Calculated properties

1. MnP-type TeZr (No. 62), Zr 3d5/2 core-level photoemission: HSE06 hybrid DFT core-level binding energy referenced to the Fermi level 178.55 eV
2. Zr2CS MAX phase (P63/mmc), C 1s core level: HSE06 hybrid DFT core-level binding energy referenced to the Fermi level 282.25 eV
3. AlBMo MAB phase, B 1s core-level photoemission, reference: ZrB2, in space group 191: r2SCAN meta-GGA core-level binding energy referenced to the Fermi level 188.65 eV, chemical shift of the core level 0.75 eV, ΔBE (initial-state contribution) 0.86 eV, core-hole screening contribution to the binding energy shift -0.11 eV
4. ε-Cu15Si4, Cu 2p core-level photoemission, reference: copper, in space group 225: r2SCAN meta-GGA core-level binding energy referenced to the Fermi level 933.34 eV, chemical shift of the core level 0.64 eV, ΔBE (initial-state contribution) 0.55 eV, core-hole screening contribution to the binding energy shift 0.09 eV
5. IrPtSi4Y2 (No. 38), Si 2p core-level photoemission, reference: silicon, in space group 227: r2SCAN meta-GGA core-level binding energy referenced to the Fermi level 99.07 eV, chemical shift of the core level 0.28 eV, ΔBE (initial-state contribution) 0.64 eV, core-hole screening contribution to the binding energy shift -0.36 eV
6. alpha-CoSn3, Co 2p core-level photoemission, reference: CoTe2, in space group 164: r2SCAN meta-GGA core-level binding energy referenced to the Fermi level 777.92 eV, chemical shift of the core level -0.14 eV, ΔBE (initial-state contribution) 0.15 eV, core-hole screening contribution to the binding energy shift -0.29 eV
7. Al3Pt2 (No. 164), Al 2p core-level photoemission, reference: aluminium, in space group 225: r2SCAN meta-GGA core-level binding energy referenced to the Fermi level 73.07 eV, chemical shift of the core level 0.37 eV, ΔBE (initial-state contribution) -0.03 eV, core-hole screening contribution to the binding energy shift 0.40 eV
8. V5Si3 (P63/mcm), Si 2p core level, reference: silicon, in space group 227: r2SCAN meta-GGA core-level binding energy referenced to the Fermi level 98.40 eV, chemical shift of the core level -0.39 eV, ΔBE (initial-state contribution) -0.22 eV, core-hole screening contribution to the binding energy shift -0.17 eV